Simulation summary

Formula & Symmetry & System & Method & Remark & Result \\
\hline
magnesium cadmium boride MgCdB$_4$ & Pmmm, #47 & - & r²SCAN+D4 & doubtful: it includes the strain energy of another functional's geometry & energy of mixing from MgB2 and CdB2 in the P6/mmm structure 17.29 meV/atom \\
Cs$_2$AgAuTiS$_4$ & C222, #21 & at 1.5 GPa & HSE06 & - & volume 26.9 Å³ per atom \\
Sr-Mg-In-Sn compound SrMg$_2$InSn & Fmm2, #42 & - & HSE06 & - & density of states within about 0.4 eV of the Fermi level 0.232 states/eV per atom \\
Nb-Zn-In compound NbZnIn$_2$ & P4/mmm, #123 & - & HSE06 & - & volume 18.8 Å³ per atom \\
aluminum chromium nitride Al$_2$CrN$_3$ & C2/m, #12 & on the lattice of Sc2CrN3 & r2SCAN & - & theoretical band gap 1.31 eV \\
Au-Ag compound AuAg$_2$ & C2/m, #12 & -0.75% biaxial strain in the (001) plane & EAM (force field) & - & lowest optical phonon at the zone centre (negative if imaginary) 60.20 cm⁻¹ \\
Ga$_3$AlAsP$_3$ & Pm, #6 & - & HISS & - & theoretical band gap 2.27 eV \\
Hf4Sn2Bi5Sb & Fmm2 & - & HSE06 & - & volume 25.3 Å³ per atom \\